- tetragonal GaInHgTe₄ (I-4): r²SCAN density 6.225 g/cm³, mean distance to the nearest neighbour 2.703 Å, lattice constant a 6.138 Å, lattice constant c 12.68 Å, mean distance from In to its 4 nearest neighbours 2.830 Å, mean distance from Ga to its 4 nearest neighbours 2.649 Å
- rhombohedral AlInAsSb (R3m), (11-20) facet, t_film = 8.8 Å: r²SCAN electron affinity 3.98 eV
- monoclinic Bi₂Sb₄Se₃Te₆ (C2/m), sheet, 2-layer stack: r²SCAN electron affinity 4.34 eV
- trigonal NiPdCo (P3m1), (11-20) facet, t_film = 5.3 Å: r²SCAN work function 4.44 eV
- monoclinic Mg₄Se₃Te (Cm), (010) facet, t_film = 10.7 Å: HSE electron affinity 3.16 eV
- trigonal Cd₂SrAs₂ (P-3m1), (10-11) facet, t_film = 6.8 Å: HSE06@PBE computed band gap 1.38 eV
- trigonal Ti₂ZrN₃ (P-3m1), neutral V_{Zr}, simulation box of 24 atoms: PW91 density of states within about 0.4 eV of the Fermi level 0.357 states/eV per atom
- Nb5CN4 (I4/m), (110) surface, 4.9 Å film: r²SCAN density of states within about 0.2 eV of the Fermi level 0.451 states/eV per atom